crystal, case, method, nearest-neighbour Si–Ru spacing (minimum) [angstrom], nearest-neighbour Si–Al spacing (minimum) [angstrom], Bader charge of the Si solute [e], "segregation-induced normal expansion of the grain boundary, relative to the undecorated boundary [angstrom]"
Si_Ru substitution at the Σ3 (111)[1-10] STGB in CsCl-type RuAl, 6.49 solute atoms per nm², r²SCAN, 2.30, 2.62, -0.58, 0.11